According to SCAN+rVV10, Hf2CdC (space group R-3m, rhombohedral) (remark: doubtful) has a mean magnitude of the group velocity on the Fermi surface of 4.510 10⁵ m/s.